Calculated properties

Formula & Symmetry & System & Theory & Result \\
\hline
Nb₂S₃Se & P3m1 & - & PBE+D3(BJ) & formation energy per atom -1.08 eV atom⁻¹ \\
Co₃Fe₅ & Im3̄m & +0.8% biaxial strain in the (001) plane & SevenNet-l3i5 (machine-learned potential) & V/N 10.8 Å³/atom \\
Sn₂Ag₅Zr & Pmm2 & -2% biaxial strain in the (100) plane & LDA & density of states within about 0.2 eV of the Fermi energy 0.425 states/eV per atom; elastic strain energy 8.644 meV/atom; avg. in-plane stress (+ = tension) -3.932 GPa \\
BiNa₂SbO₆ & R3 & +1% biaxial strain in the (0001) plane & PBE & conduction-band effective mass 0.42 m_0 \\